Formula & Space group & Case & Theory & Conduction-band effective mass [m_e] & measured \\
\hline
TiS2 & Pca21, #29 & at the lattice parameters of HfS2 & DFT (PBE) & 1.88 & TiS2 (C6, P-3m1): electron mass = 1.5 m_e (single crystal, 9e+20 carriers per cm³, 298 K, n-type, Ti-rich) \\